ilmenite-type CuVO$_3$ (R$\bar{3}$) | r2SCANh | theoretical smallest direct gap: 1.292 eV
orthorhombic Ti$_2$MoGe$_2$Si$_4$ (C222) | r²SCAN | lattice constant a: 4.757 Å | lattice constant b: 8.272 Å | lattice constant c: 6.548 Å | density: 5.791 g/cm³ | mean distance to the nearest neighbour: 2.547 Å
monoclinic ordered Zr$_{0.75}$Hf$_{0.25}$Se$_{0.5}$Te$_{1.5}$ (P2/m) | r2SCAN+rVV10 | volume: 30.0 Å³ per atom
cubic MoSi (P2$_1$3) | MACE-MPA-0 (machine-learned potential) | bulk modulus: 211 GPa
rhombohedral Sn$_2$Cd$_3$Se$_3$Te$_2$ (R$\bar{3}$m) | PET-MAD-S 1.6 (machine-learned potential) | elastic constant C44: 24.17 GPa | Poisson's ratio (Hill average): 0.315 | longitudinal speed of sound in a polycrystal: 3.530 km/s | transverse speed of sound in a polycrystal: 1.835 km/s | elastic Debye temperature: 204.3 K
orthorhombic PtCoAl (Pnma) | GGA-PBEsol | Poisson's ratio (Hill average): 0.320 | longitudinal speed of sound in a polycrystal: 4.993 km/s | transverse speed of sound in a polycrystal: 2.571 km/s | elastic Debye temperature: 364.8 K
trigonal Ga$_3$As$_2$Sb (P$\bar{3}$m1), on the lattice of In3As2Sb | r²SCAN | density of states within about 0.2 eV of the Fermi level: 0.494 states/eV per atom
monoclinic C$_2$H$_5$F$_6$N$_2$Bi (P2$_1$/c) | PET-MAD-S 1.6+D3(BJ) (machine-learned potential) | shear modulus (Hill average): 9.21 GPa | Young's modulus (Hill average): 23.02 GPa | Poisson's ratio (Hill average): 0.249